Formula	Space group	Theory	Result
LiNb2O4	Pnnm	DFT-r2SCAN	average Bader volume per Li atom 3.1 Å³; average Bader volume per Nb atom 10.9 Å³; average Bader volume per O atom 13.3 Å³
ScAlCO	No. 166	DFT-r2SCAN	ratio of bulk to shear moduli (K/G) 1.43; speed of sound (longitudinal) 10.0 km s⁻¹; shear wave velocity 6.02 km s⁻¹; mean sound velocity v_m 6.66 km s⁻¹; Debye temperature T_D 876 K; minimal lattice thermal conductivity (k_min) 2.4 W m-1 K-1